Q: What does TASK give for the (010) surface of Ga2Al2NP3 (Cm) (5.5 Å film)?
A: The conduction band minimum below the vacuum level is 4.2 eV.

Q: What does HSE12 give for CoSnF₆(101̄0) (R3̄, #148) (film thickness 7.6 Å)?
A: The computed E_gap is 3.0 eV.

Task: estimate the DFT-r2SCAN result for Mg₂LaY₂ (Cmcm, #63).
Answer: V/N 30 Å³ per atom

Q: What does HSE12s give for HfZrTiS₆ (Cm, #8)?
A: The computed E_gap is 1.4 eV.

Q: What does SevenNet-l3i5 (machine-learned potential) give for AcLaTl₂Te₃Se (Pm, #6)?
A: The aggregate shear-wave velocity VS is 1.262 km s⁻¹ and the elastic-constant Debye temperature TD is 123.8 K.

Q: What does DFT (LDA) give for VCrMnSi(110) (F4̄3m, #216) (film thickness 8.0 Å) (remark: doubtful)?
A: The magnetic moment per atom is 0.6 μ_B/atom.

Q: What does DFT-r2SCAN give for Hf incorporated on the Eu sublattice (Hf(Eu)) in EuFe₂Si₂ (I4/mmm, #139) (1/5 substitution) (remark: doubtful: it relaxed to a cell whose proportions differ from the given one's by over 8%)?
A: The density of states within about 0.4 eV of the Fermi energy is 1.248 states/eV per atom, the spin polarisation near the Fermi level is 61.16 %, the net magnetic moment of the simulation cell (spin only) is 51.09 μB and the highest spin moment of any atom is 6.637 μB.

Task: estimate the MACE-MPA-0 (machine-learned potential) result for Zr₂Mn₃Ge₄ (Fmmm, #69).
Answer: K0 105 GPa